First-principles data

We ran r2SCAN-D4//ωB97X-D3(BJ) on gaseous ZnEtBr (name: bromo(ethyl)zinc) (remark: this method's mean absolute error is over its lab check's limit) and found that its vertical ionization energy is 9.66 eV.
We ran r2SCAN-D4//ωB97X-D3(BJ) on gaseous RhMe3 (name: trimethylrhodium) (remark: not checked against measurements) and found that its vertical ionization energy is 7.84 eV, its adiabatic ionization energy is 7.63 eV, its adiabatic electron affinity EA_ad is 0.33 eV and its anion VDE is 1.61 eV.
When gaseous Si(SiH3)Cl (name: chloro(silyl)silicon) is calculated with CCSD(T)//ωB97X-D3(BJ), the vertical ionization energy is 8.64 eV and the adiabatic ionization energy is 8.20 eV.
We ran r2SCAN-D4//ωB97X-D3(BJ) on gaseous GeCpMe3 (name: (cyclopentadienyl)trimethylgermane) (remark: not checked against measurements) and found that its vertical ionization energy is 7.86 eV and its adiabatic ionization energy is 7.43 eV.
When gaseous W(OH)2 (name: dihydroxotungsten) is calculated with B2GP-PLYP-D3(BJ)//ωB97X-D3(BJ) (remark: not checked against measurements; a ground state's spin is unsure), the vertical ionization energy is 7.04 eV, the adiabatic ionization energy is 7.01 eV and the adiabatic electron affinity EA_ad is 0.35 eV.
We ran PBE0-D3(BJ)//ωB97X-D3(BJ) on gaseous TiF4(AsH3) (name: (arsine)tetrafluorotitanium) (remark: not checked against measurements) and found that its vertical ionization energy is 11.04 eV, its adiabatic IP (cation fragments into a weakly bound complex) is 9.47 eV, its electron affinity at the fixed neutral geometry is 0.56 eV, its adiabatic electron affinity EA_ad is 1.59 eV and its anion VDE is 2.73 eV.
When gaseous IrCl(CO) (name: carbonylchloroiridium) is calculated with B2GP-PLYP-D3(BJ)//ωB97X-D3(BJ) (remark: not checked against measurements), the vertical ionization energy is 9.78 eV, the adiabatic ionization energy is 9.23 eV, the electron affinity at the fixed neutral geometry is 3.29 eV, the adiabatic electron affinity EA_ad is 3.46 eV and the anion VDE is 3.55 eV.
When gaseous RuCl2(CO)3 (name: tricarbonyldichlororuthenium) is calculated with PBE0-D3(BJ)//ωB97X-D3(BJ) (remark: not checked against measurements), the vertical ionization energy is 9.60 eV, the adiabatic ionization energy is 9.31 eV, the electron affinity at the fixed neutral geometry is 2.34 eV, the adiabatic electron affinity EA_ad is 2.81 eV and the anion VDE is 3.24 eV.
When gaseous NiH(dmap) (name: (1-dimethylamino-2-propoxo)hydridonickel) is calculated with PBE0-D3(BJ)//ωB97X-D3(BJ) (remark: not checked against measurements), the vertical ionization energy is 8.26 eV, the adiabatic ionization energy is 7.85 eV, the electron affinity at the fixed neutral geometry is 0.42 eV, the adiabatic electron affinity EA_ad is 0.77 eV and the anion VDE is 0.94 eV.
When gaseous NiPr (name: isopropylnitrene) is calculated with r2SCAN-D4//ωB97X-D3(BJ) (remark: not checked against measurements), the vertical ionization energy is 10.19 eV, the adiabatic IE with rearrangement upon ionization is 6.32 eV, the electron affinity at the fixed neutral geometry is 0.15 eV and the anion VDE is 0.36 eV.
We ran ωB97M-V//ωB97X-D3(BJ) on gaseous Re(OH)4 (name: tetrahydroxorhenium) (remark: not checked against measurements; spin-contaminated) and found that its vertical ionization energy is 8.65 eV.
When gaseous PtCl(CO) (name: carbonylchloroplatinum) is calculated with B2GP-PLYP-D3(BJ)//ωB97X-D3(BJ) (remark: not checked against measurements), the vertical ionization energy is 10.31 eV, the adiabatic ionization energy is 9.83 eV, the electron affinity at the fixed neutral geometry is 3.61 eV, the adiabatic electron affinity EA_ad is 3.81 eV and the anion VDE is 3.93 eV.